First-principles data

According to OFR2, Zr7TaAu2C4As2 [Cm] (dopants far apart) (remark: doubtful: it includes the strain energy of another functional's geometry) has an E(pair) − E(isolated defects) of 0.009 eV.

According to PET-OMat-S+D3(BJ) (machine-learned potential), BeSe8 [P1] (intermediate pair) has an E(pair) − E(isolated defects) of -0.822 eV.